Simulation summary

Compound & Case & Functional & Remark & Result \\
\hline
the gas-phase abstraction Cu(iPr-amd) + CH3 → Cu(CH3CH(CH3)NC(CH3)NC(CH3)CH3) + CH4 & iPr-amd: N,N'-diisopropylacetamidinate & ωB97X-D3(BJ) & - & entropy change from separated reactants to the transition state on the doublet potential energy surface at 298 K and 1 bar -153.2 J/(mol K); ZPE contribution to ΔH‡ relative to the separated reactants on the doublet surface -0.9 kJ mol⁻¹ \\
exchange reaction MoO2I2(g) + SiH(CH3)3(g) → MoH(O)2I(g) + SiI(CH3)3(g) & - & ωB97X-D3(BJ) & - & molar activation entropy from infinitely separated reactants along the singlet reaction path at 1 bar and 298 K -172.4 J/(mol K); zero-point vibrational energy contribution to the enthalpy of activation from separated reactants along the singlet path 2.5 kJ mol⁻¹ \\
gas-phase reaction Hf(CH3)2Cp2 + B(OH)(OSiH3)2 → Hf(OB(OSiH3)2)(CH3)Cp2 + CH4 & second reactant: a molecular model of boron's hydroxyl; surface modeled: silica & ωB97X-D3(BJ) & - & molar activation entropy from infinitely separated reactants along the singlet reaction path at 1 bar and 298 K -218.5 J/(mol K); zero-point vibrational energy contribution to the enthalpy of activation from separated reactants along the singlet path 1.5 kJ mol⁻¹ \\
the gas-phase reaction HfCp2Cl2 + cyclo[CH2SiH2CH2SiH2] → Hf(CH2SiH2CH2SiH2Cl)Cp2Cl & second reactant: a molecular model of a carbosilane ring of two Si; surface modeled: a low-k organosilicate & ωB97X-D3(BJ) & another of the model's groups binds in the highest saddle, which may lie too low & molar activation entropy from infinitely separated reactants along the singlet reaction path at 1 bar and 298 K -199.3 J/(mol K); zero-point vibrational energy contribution to the enthalpy of activation from separated reactants along the singlet path 7.4 kJ mol⁻¹ \\
the gas-phase addition Ta((CH3)3CN)(N(CH3)2)3 + H2 → TaH((CH3)3CNH)(N(CH3)2)3 & - & ωB97X-D3(BJ) & - & molar activation entropy from infinitely separated reactants along the singlet reaction path at 1 bar and 298 K -108.5 J/(mol K); zero-point vibrational energy contribution to the enthalpy of activation from separated reactants along the singlet path 8.4 kJ mol⁻¹ \\
gas-phase silylation reaction MoCl5 + SiH4 → Mo(SiH3)Cl4 + HCl & - & ωB97X-D3(BJ) (ωB97X-V for some structures) & - & entropy change from separated reactants to the transition state on the doublet potential energy surface at 298 K and 1 bar -148.6 J/(mol K); ZPE contribution to ΔH‡ relative to the separated reactants on the doublet surface -0.9 kJ mol⁻¹ \\
gas-phase reaction Mo(CO)5 + Si(OH)(CH3)(OSiH3)2 → MoH(OSi(CH3)(OSiH3)2)(CO)5 & second reactant: a molecular model of a silanol beside a methyl; surface modeled: a low-k organosilicate & ωB97X-D3(BJ) & - & molar activation entropy from infinitely separated reactants along the singlet reaction path at 1 bar and 298 K -195.2 J/(mol K); zero-point vibrational energy contribution to the enthalpy of activation from separated reactants along the singlet path -9.0 kJ mol⁻¹ \\
the gas-phase reaction MoCp2 + SiH3OH → MoH(OSiH3)Cp2 & second reactant: a molecular model of a lone silanol, in its smallest model; surface modeled: silica & ωB97X-D3(BJ) & - & molar activation entropy from infinitely separated reactants along the singlet reaction path at 1 bar and 298 K -193.2 J/(mol K); zero-point vibrational energy contribution to the enthalpy of activation from separated reactants along the singlet path 1.2 kJ mol⁻¹ \\